{"formula": "CsTlCuAgBr3Cl", "sg": "P1", "xc": "SOGGA", "remark": "doubtful: it includes the strain energy of another functional's geometry", "energy of mixing from CsTlCu2Br3Cl and CsTlAg2Br3Cl in the P1 structure [meV/atom]": -5.483}